Simulation summary

Task: estimate the BEEF-vdW result for tetragonal cesium lead bromide ((001)-plane biaxial strain: +2.4%).
Answer: calculated minimum vertical band gap 2.146 eV

Q: What does GW (G₀W₀@r2SCAN) give for ordered Sn0.25Ge0.25Si0.5O2 (No. 6)?
A: The calculated minimum vertical band gap is 4.971 eV.

Task: estimate the HSE result for Lu2C3N6 (C2/m).
Answer: calculated minimum vertical band gap 3.933 eV

Task: estimate the HSE result for CsAgCdTe2 (I-4m2).
Answer: calculated minimum vertical band gap 1.789 eV and median of the energy distribution of optical transitions 5.264 eV

Task: estimate the sX-LDA result for BiInF6 (R-3) (remark: doubtful: it relaxed to a cell whose proportions differ from the given one's by over 8%).
Answer: calculated minimum vertical band gap 6.172 eV and directionally averaged hole effective mass (harmonic mean) 0.992 mₑ

Task: estimate the B3LYP result for ordered Mg0.25Cd0.25Hg0.5Se (No. 25).
Answer: calculated minimum vertical band gap 1.313 eV

Task: estimate the r2SCAN0 result for silane (SiH4) (No. 15) (at 4 GPa).
Answer: calculated minimum vertical band gap 7.883 eV

Task: estimate the v2-sregTM result for CsMg2Cd2As3 (P4mm).
Answer: calculated minimum vertical band gap 1.227 eV